Q: What does PBEsol+DMFT give for Sc3CoIn2(110) in P4/mmm (4.5 Å thick film)?
A: The calculated band gap is 0.0 eV.